crystal  symmetry  system  functional  remark  result
V2SeS3N6Cl4  P1, #1  -  HSE06+D3  -  calculated band gap 1.74 eV
orthorhombic perovskite ScAlO3  -  Ni_Al defect, 1 out of 8  HSE06  -  substitution energy E_sub 5.56 eV
IrP2  P2_1/c, #14  Ni_Ir defect, 1 out of 12  r²SCAN  -  substitution energy E_sub 1.92 eV
Mg2Cd3S4Se  R3m, #160  -  rev-vdW-DF2  -  calculated band gap 1.07 eV
Ta6WC7  P-1, #2  B_i^0 defect, periodic cell with 42 atoms  r²SCAN  -  mean density of states in a window of roughly ±0.4 eV centred on EF 0.308 states/eV per atom
In6Ga2PtO8  Fm-3m, #225  Co_In defect, 1 out of 12  HISS  -  calculated maximum bandgap in the neighbourhood of the Fermi energy 0.756 eV; calculated E_LUMO − E_HOMO 0.756 eV; net μ_spin per cell 4 μ_B; largest local magnetic moment (spin contribution) 2.843 μ_B
Nb3PdS6(11-20) surface  R-3, #148  8.7-Å-thick slab  PET-OMAD-S (machine-learned potential)  -  surface energy per unit area 0.49 J m⁻²
SnZr2MoS8  C2/m, #12  Sn_S^0 defect (next to 1 Sn and 2 Zr), periodic cell with 24 atoms  GFN1-xTB (tight binding)  -  mean density of states in a window of roughly ±0.4 eV centred on EF 0.531 states/eV per atom
NiAl7  Fm-3m, #225  Sn_Al defect (next to 12 Al), 1 out of 28  PBEsol  -  substitution energy E_sub 1.09 eV
ZrTiZnGa  I-4m2  (100) surface, 4.1 Å film  LDA  doubtful: it includes the strain energy of another functional's geometry  surface energy per unit area 2.07 J m⁻²
WC-type NbN  -  As_Nb defect, 1 out of 18  rev-vdW-DF2  doubtful: it includes the strain energy of another functional's geometry  substitution energy E_sub 4.90 eV
ThOPo  P4/nmm, #129  2D sheet, 2 layers thick  r2SCAN+D3(BJ)  -  ionisation energy 5.21 eV
CaMg2CdTe2Se2  I4/mmm  -  LDA  -  conduction-band effective mass 0.23 m0
FrK2As(110) surface  Fm-3m, #225  11.7-Å-thick slab  PBEsol  doubtful  work function φ 2.22 eV
Fe3PtNi2  Cmmm  -  PBEsol  -  magnetic moment 1.60 Bohr magnetons per atom
Cs3CdBr5  I4/mcm, #140  Ga_Cd defect, 1 out of 4  WC  -  substitution energy E_sub 0.92 eV